Computed values

Crystal; System; Functional; Remark; ΔE(9→4) between dimer rows, negative when favorable [eV]
Ge(001) surface with a 2×1 surface unit cell and Cl termination; neutral S atom on Ge's site, surface cell area 1.28 nm²; HSE06-D3(BJ)//r²SCAN+rVV10; "r2SCAN+rVV10 missed its lab check; the dopant has lost some of that site's bonds"; -0.30